Relaxed structures from a DFT study of interstitial H near the interface of Al2SiO5 on GaN(0001)

They can include metastable forms and reference structures, such as a clean host or a free molecule. Learned potentials proposed many of the starting structures, and made any amorphous part.

A periodic cell (Al60Ga150H9N150O152Si30, charge +1), relaxed in HSE06:
551
Lattice="11.037 11.47 0 -11.92 11.47 0 0.5053 -0.5656 23.5528" pbc="T T T"
N 0.994 10.142 0.049
N -8.334 12.404 0.044
N 3.145 12.403 0.036
N 0.467 1.673 0.072
N 2.697 3.97 0.118
N -3.405 5.557 0.077
N -1.199 7.851 0.068
N -4.245 8.611 0.055
N 7.243 8.61 0.056
N -10.484 10.147 0.058
N -2.098 10.878 0.078
N 9.381 10.877 0.091
N 0.031 13.14 0.058
N 2.255 15.446 0.088
N -3.84 17.029 0.087
N -1.633 19.321 0.079
Ga -3.459 12.206 0.489
Ga 8.016 12.197 0.504
Ga -6.534 12.968 0.503
Ga 4.943 12.973 0.495
Ga -4.338 15.208 0.549
Ga 3.188 19.013 0.534
Ga 1.419 5.307 0.647
Ga -1.611 6.017 0.624
Ga -4.79 6.83 0.624
Ga 3.639 7.541 0.555
Ga -5.634 9.84 0.564
Ga 5.854 9.836 0.573
Ga -8.661 10.563 0.603
Ga 2.814 10.567 0.604
Ga -1.228 14.48 0.646
Ga 7.13 15.21 0.551
Ga -7.406 15.994 0.594
Ga 4.068 15.992 0.58
Ga 0.985 16.785 0.636
Ga -2.043 17.485 0.629
Ga -5.218 18.302 0.639
Ga -0.793 3.006 0.665
Ga 0.581 8.34 0.661
Ga -2.544 9.089 0.724
Ga -11.811 11.388 0.73
Ga -0.333 11.389 0.718
Ga -9.678 13.665 0.707
Ga 1.802 13.675 0.69
Ga 0.149 19.809 0.667
Ga -2.98 20.557 0.735
N -3.88 3.744 2.519
N -7.863 7.566 2.535
N 3.617 7.567 2.545
N -5.632 9.885 2.531
N 5.85 9.885 2.537
N -3.447 12.165 2.476
N 8.029 12.163 2.486
N -6.522 12.921 2.483
N 4.957 12.921 2.478
N -4.317 15.215 2.518
N -0.79 2.984 2.607
N 1.426 5.302 2.595
N -1.655 6.045 2.578
N -4.757 6.813 2.582
N 0.562 8.338 2.594
N -2.531 9.105 2.64
N -8.721 10.623 2.565
N 2.759 10.624 2.563
N -11.824 11.384 2.647
N -0.344 11.385 2.635
N -9.628 13.666 2.629
N 1.853 13.669 2.616
N -1.226 14.456 2.593
N -7.406 15.974 2.562
N 4.071 15.972 2.553
N 0.989 16.772 2.588
N -2.091 17.515 2.582
N -5.193 18.286 2.594
N 0.121 19.809 2.6
N -2.971 20.575 2.65
Ga -2.57 2.471 3.18
Ga 2.752 4.002 3.199
Ga -0.338 4.772 3.221
Ga -3.436 5.53 3.184
Ga -6.534 6.293 3.17
Ga 4.949 6.295 3.177
Ga 1.884 7.07 3.239
Ga -1.205 7.823 3.234
Ga -4.323 8.597 3.202
Ga 7.159 8.599 3.215
Ga -7.397 9.342 3.177
Ga 4.082 9.347 3.183
Ga -10.474 10.119 3.244
Ga 1.004 10.122 3.238
Ga -2.127 10.904 3.221
Ga 9.351 10.902 3.234
Ga -5.201 11.661 3.165
Ga 6.274 11.663 3.173
Ga -8.273 12.398 3.201
Ga 3.205 12.402 3.198
Ga 0.09 13.176 3.25
Ga -3.005 13.942 3.171
Ga -6.081 14.703 3.163
Ga 5.392 14.703 3.164
Ga 2.311 15.473 3.196
Ga -0.773 16.242 3.218
Ga -3.87 16.999 3.187
Ga 1.445 18.538 3.239
Ga -1.643 19.292 3.241
Ga 0.528 1.704 3.26
N -2.555 2.465 5.138
N -3.43 5.526 5.143
N -6.532 6.293 5.132
N 4.95 6.296 5.136
N -7.405 9.351 5.144
N 4.075 9.356 5.148
N -5.194 11.653 5.128
N 6.281 11.656 5.137
N -2.991 13.936 5.129
N -6.081 14.703 5.122
N 5.394 14.702 5.126
N -3.867 16.998 5.146
N 0.538 1.697 5.207
N 2.746 3.992 5.158
N -0.335 4.761 5.167
N 1.872 7.068 5.183
N -1.207 7.832 5.181
N -4.319 8.595 5.156
N 7.161 8.599 5.168
N -10.49 10.122 5.193
N 0.993 10.125 5.187
N -2.109 10.893 5.168
N 9.366 10.893 5.181
N -8.286 12.403 5.161
N 3.194 12.404 5.159
N 0.101 13.168 5.197
N 2.304 15.462 5.157
N -0.773 16.234 5.166
N 1.429 18.536 5.185
N -1.65 19.303 5.188
Ga 0.096 -0.09 5.834
Ga 2.313 2.212 5.807
Ga -0.793 2.98 5.789
Ga -3.881 3.739 5.766
Ga 4.515 4.513 5.763
Ga 1.434 5.277 5.79
Ga -1.662 6.041 5.775
Ga -4.77 6.802 5.763
Ga 6.713 6.803 5.766
Ga -7.834 7.569 5.796
Ga 3.647 7.573 5.795
Ga 0.559 8.347 5.826
Ga -2.552 9.103 5.79
Ga 8.928 9.101 5.805
Ga -5.647 9.867 5.781
Ga 5.832 9.872 5.793
Ga -8.72 10.617 5.816
Ga 2.759 10.623 5.822
Ga -0.343 11.383 5.828
Ga -3.432 12.162 5.786
Ga 8.041 12.162 5.799
Ga -6.521 12.926 5.769
Ga 4.953 12.928 5.781
Ga 1.874 13.682 5.81
Ga -1.228 14.45 5.785
Ga -4.315 15.209 5.761
Ga 4.071 15.983 5.77
Ga 0.994 16.745 5.797
Ga -2.098 17.511 5.783
Ga 0.116 19.812 5.833
N -0.785 2.977 7.745
N -3.878 3.732 7.723
N 4.507 4.514 7.717
N 1.436 5.28 7.74
N -1.648 6.041 7.72
N -4.775 6.797 7.717
N 6.708 6.798 7.717
N -7.837 7.563 7.746
N 3.647 7.568 7.743
N -2.547 9.095 7.746
N -5.653 9.866 7.738
N -3.418 12.157 7.736
N -6.531 12.93 7.718
N 4.944 12.932 7.733
N -1.219 14.449 7.736
N -4.313 15.205 7.715
N 4.062 15.983 7.726
N 0.996 16.749 7.747
N -2.086 17.515 7.731
N 0.088 -0.097 7.805
N 2.305 2.205 7.782
N 0.571 8.361 7.78
N 8.933 9.095 7.764
N 5.828 9.874 7.75
N -8.732 10.612 7.784
N 2.751 10.617 7.791
N -0.349 11.374 7.796
N 8.056 12.157 7.752
N 1.868 13.674 7.782
N 0.124 19.826 7.79
Ga -0.327 4.763 8.345
Ga -3.429 5.534 8.302
Ga -5.195 11.661 8.329
Ga -6.092 14.719 8.341
Ga -3.866 17.005 8.305
Ga 0.522 1.696 8.384
Ga -2.548 2.473 8.376
Ga 2.756 4.011 8.371
Ga -6.535 6.283 8.397
Ga 4.948 6.285 8.388
Ga 1.891 7.063 8.383
Ga -1.201 7.828 8.355
Ga -4.322 8.579 8.351
Ga 7.153 8.58 8.358
Ga -7.407 9.325 8.421
Ga 4.073 9.33 8.429
Ga -2.126 10.868 8.418
Ga 9.347 10.869 8.43
Ga 6.277 11.669 8.355
Ga -8.273 12.39 8.384
Ga 3.202 12.394 8.413
Ga 0.085 13.167 8.388
Ga -2.979 13.943 8.364
Ga 5.379 14.719 8.36
Ga 2.31 15.476 8.388
Ga -0.766 16.231 8.356
Ga 1.446 18.53 8.398
Ga -1.644 19.297 8.384
Ga -10.488 10.131 8.469
Ga 0.993 10.139 8.472
N -3.405 5.544 10.23
N -3.846 17.014 10.233
N -2.534 2.486 10.346
N 2.744 4.009 10.343
N -0.31 4.754 10.3
N 4.94 6.258 10.348
N 1.899 7.054 10.32
N -1.16 7.812 10.294
N -4.334 8.564 10.292
N 7.136 8.562 10.296
N -5.196 11.686 10.254
N 6.278 11.701 10.286
N -2.966 13.956 10.326
N -6.101 14.732 10.288
N 5.371 14.737 10.309
N -0.753 16.225 10.308
N 1.449 18.529 10.338
N -1.611 19.288 10.337
N 0.504 1.69 10.366
N -6.542 6.261 10.359
N -7.411 9.296 10.379
N 4.075 9.296 10.388
N -2.166 10.854 10.401
N 9.313 10.86 10.422
N -8.272 12.383 10.357
N 3.204 12.386 10.389
N 0.066 13.158 10.353
N 2.294 15.475 10.358
N -10.5 10.163 10.493
N 0.984 10.167 10.497
Ga 2.301 2.206 10.83
Ga -1.648 6.043 10.835
Ga -4.318 15.255 10.839
Ga -3.886 3.795 10.851
Ga 1.434 5.3 10.941
Ga -4.76 6.776 10.88
Ga 6.718 6.771 10.885
Ga 0.588 8.32 10.947
Ga -5.63 9.877 10.883
Ga 5.848 9.882 10.901
Ga -6.499 12.929 10.892
Ga 4.967 12.943 10.944
Ga 1.846 13.674 10.885
Ga -2.091 17.503 10.854
Ga -0.784 3.012 10.951
Ga 4.508 4.505 11.007
Ga -2.566 9.013 10.99
Ga 8.894 9.017 11.008
Ga -0.433 11.405 11.043
Ga 11.052 11.397 11.031
Ga -3.475 12.185 10.954
Ga 8.005 12.182 10.989
Ga -1.216 14.472 10.967
Ga 4.052 15.977 11.032
Ga 0.988 16.77 10.96
Ga 0.147 19.79 10.987
Ga -7.84 7.519 11.119
Ga 3.643 7.514 11.106
Ga -8.663 10.595 11.083
Ga 2.822 10.592 11.118
H -2.459 8.617 12.467
H 8.913 8.696 12.505
O -5.533 10.319 12.603
O 6.085 10.343 12.608
O 2.267 2.092 12.704
O -3.903 3.822 12.702
O -1.684 5.675 12.682
O -4.63 6.401 12.667
O 1.791 13.558 12.747
O -4.355 15.28 12.683
O -2.14 17.128 12.698
O -5.107 17.841 12.671
O 1.177 5.446 12.846
O 0.974 8.158 12.774
O -3.586 12.551 12.826
O -6.447 13.26 12.757
O 5.037 13.294 12.814
O 0.565 19.696 12.821
O -0.349 0.372 12.938
O -0.368 3.159 12.884
O 4.171 4.131 12.892
O 3.554 7.04 12.884
O 3.322 10.433 12.887
O -8.259 10.503 12.879
O -0.843 11.845 12.893
O 7.973 12.561 12.889
O -0.808 14.624 12.872
O 3.708 15.629 12.897
O 0.719 16.955 12.859
O 3.104 18.549 12.899
Al 0.651 1.801 13.422
Al -4.808 13.727 13.426
Al 6.694 13.731 13.427
Al -0.348 4.842 13.473
Al -3.281 5.435 13.486
Al 0.17 13.24 13.51
Al -7.997 13.742 13.497
Al -0.787 16.294 13.477
Al -3.744 16.873 13.486
Al 3.425 13.713 13.597
Al 2.103 6.694 13.754
Al 1.672 18.164 13.794
Al -2.428 11.647 13.869
Al 9.121 11.634 13.924
O -3.345 10.079 13.954
Si -5.028 10.061 14.071
Si 6.457 10.073 14.11
O 8.148 10.134 14.117
Si 0.54 8.825 14.192
Si 0.066 20.301 14.244
Al -5.119 7.028 14.273
Al 6.323 7.001 14.275
Si 4.192 4.753 14.423
O -0.998 8.912 14.444
O 1.337 10.202 14.429
Si -8.633 10.79 14.384
Si 2.873 10.798 14.374
Si 3.816 16.247 14.421
O -1.49 20.363 14.378
O -10.182 10.235 14.544
O -3.342 7.027 14.608
O -5.518 8.632 14.613
O 5.968 8.628 14.604
O -8.491 12.402 14.624
O 3.017 12.365 14.635
O -3.817 18.466 14.603
O -2.701 4.474 14.841
O 5.48 5.573 14.829
Al -2.655 8.639 14.825
O -3.194 15.898 14.85
O 5.109 17.062 14.822
Al 8.801 8.595 14.86
O 0.986 1.704 15.132
O 2.891 5.518 15.1
O 1.12 7.537 15.091
O -5.417 11.162 15.143
O 6.788 13.793 15.11
O -4.984 13.927 15.08
O -8.062 14.702 15.092
O 3.641 14.734 15.117
O 2.498 16.999 15.083
O 0.619 19.009 15.141
O 6.014 11.17 15.172
O 0.317 13.157 15.184
O -0.261 5.21 15.258
O -0.741 16.662 15.258
O -2.26 12.245 15.441
O 9.642 12.13 15.562
O -7.898 10.263 15.78
O 3.544 10.275 15.837
Al -9.273 13.473 15.929
Si -1.7 4.728 16.003
Si -2.178 16.174 15.991
Al 0.444 0.418 16.269
O -2.863 9.271 16.385
Al 0.091 6.731 16.451
O 8.605 9.109 16.467
Al -0.396 18.142 16.506
Al 0.616 12.261 16.565
Si -5.426 13.864 16.586
Si 6.224 13.879 16.569
Al -6.252 11.084 16.653
Al 5.141 11.098 16.65
Al 3.146 13.881 16.732
O -0.557 21.703 16.663
O -1.362 3.295 16.757
O 4.844 12.991 16.804
O -1.822 14.795 16.816
O 1.806 3.386 16.907
Al 2.768 5.045 16.949
O -1.77 6.075 16.938
O 0.769 10.546 16.872
O -6.625 12.822 16.871
O 1.369 14.942 16.93
Al 2.363 16.509 16.945
O -2.263 17.527 16.91
O -9.69 12.053 17.005
Al -2.473 12.891 16.975
Al 9.012 12.802 17.083
O -5.668 15.324 17.192
O 6.179 15.329 17.209
Al -8.772 10.569 17.337
O 2.241 12.431 17.287
O 1.464 6.144 17.427
O -0.32 8.124 17.416
Al 2.645 10.622 17.388
O 1.028 17.584 17.395
O 7.3 13.014 17.524
O -4.165 13.203 17.523
Al 0.22 3.105 17.636
Al -0.19 14.683 17.641
O 3.913 6.58 17.668
O 6.729 6.771 17.7
O 3.582 15.366 17.722
O 3.423 18.122 17.686
O -0.791 19.341 17.733
O -0.262 1.321 17.845
O -4.782 6.751 17.753
Si -3.329 9.711 17.81
O -4.945 10.136 17.764
O 6.52 10.119 17.766
Si 8.115 9.651 17.856
O -0.61 12.849 17.855
O 1.444 20.562 17.948
Si -0.255 20.809 17.939
Si 0.39 9.403 17.978
O 3.754 4.06 18.225
Al -3.052 6.717 18.222
O 2.024 9.029 18.193
O -7.292 10.737 18.205
O 4.2 10.806 18.211
O 8.9 11.135 18.249
O -2.58 11.211 18.221
Al -3.473 18.196 18.217
H 3.308 3.22 18.341
Al 1.888 18.816 18.384
Si -6.183 6.902 18.528
Si 5.348 6.901 18.497
Al 2.436 7.3 18.456
Al 5.127 15.56 18.581
Al -6.407 15.558 18.715
O -3.027 8.437 18.773
O 8.406 8.419 18.873
O -0.153 4.046 19.03
O -0.604 15.569 19.069
O 4.963 8.299 19.23
Al 5.424 10.049 19.214
Al -6.036 10.059 19.224
O -0.249 10.201 19.189
Al -1.18 11.633 19.227
O -3.08 16.763 19.249
O -0.619 21.663 19.236
O -2.609 5.292 19.25
O -6.493 8.308 19.285
Al 10.301 11.569 19.262
O -2.313 2.528 19.361
Al -4.38 13.205 19.381
Al 7.092 13.203 19.407
O -2.745 14.008 19.466
O 4.905 17.052 19.545
Si -1.681 4.054 19.6
O 5.44 5.636 19.574
O 5.756 14.297 19.634
Si -2.128 15.553 19.63
O -5.712 14.293 19.681
O -4.844 11.562 19.97
O 6.644 11.561 19.994
O 1.629 18.486 20.014
O 2.079 6.937 20.057
O -0.791 0.899 20.895
O -1.22 12.377 20.887
O -6.139 10.032 21.084
O 5.348 10.007 21.072
O -1.302 3.775 21.225
O 1.429 2.577 21.326
O -2.098 7.321 21.308
O -3.459 9.851 21.338
O -10.165 11.114 21.329
O 1.307 11.091 21.307
O 7.252 13.497 21.323
O 0.989 14.05 21.325
O -1.745 15.296 21.257
O 1.883 16.216 21.296
O -2.52 18.76 21.323
O 2.321 4.734 21.353
O -5.139 7.499 21.363
O 6.349 7.518 21.374
O 2.924 9.022 21.383
O -8.561 9.05 21.375
O 8.042 9.851 21.353
O -4.244 13.452 21.355
O -7.307 14.124 21.427
O 4.175 14.112 21.416
Al -5.838 5.885 21.511
Al 5.683 5.891 21.532
O 0.261 6.018 21.471
Si 2.432 6.363 21.513
O 4.061 6.681 21.52
Al -6.88 8.443 21.537
O 0.238 8.64 21.46
Si -4.734 10.808 21.479
Si 6.75 10.786 21.483
Al -2.466 13.625 21.516
Si -5.664 14.412 21.541
Si 5.805 14.43 21.511
O -5.22 15.959 21.521
O 6.246 15.973 21.496
O -0.103 17.53 21.485
Si 1.94 17.854 21.468
O 3.585 18.164 21.498
O -0.218 20.139 21.483
Al -2.022 2.137 21.553
Al 0.472 4.24 21.629
Al 4.609 8.438 21.575
Al 0.043 15.716 21.612
Al -3.563 8.14 21.712
Al 7.939 8.136 21.704
Al 0.833 1 21.768
Al 3.053 3.219 21.833
Si -9.961 9.606 21.837
Si 1.519 9.588 21.829
Al 0.401 12.466 21.751
Al 2.616 14.701 21.794
Si -0.612 7.316 21.864
Si -1.036 18.799 21.879
H -2.944 5.008 22.611
H -1.586 10.233 22.614
H 9.895 10.23 22.627
H -7.886 11.834 22.579
H 3.596 11.837 22.571
H -3.373 16.483 22.622
N -4.743 11.135 23.253
N 6.735 11.132 23.25
N -2.008 1.937 23.439
N 2.314 6.531 23.382
N -2.443 13.414 23.421
N -5.601 14.166 23.429
N 5.88 14.168 23.412
N 1.871 18.006 23.372
N 0.208 4.176 23.541
N -6.012 5.723 23.533
N 5.479 5.726 23.549
N -6.853 8.748 23.503
N 4.629 8.748 23.518
N -0.224 15.654 23.53
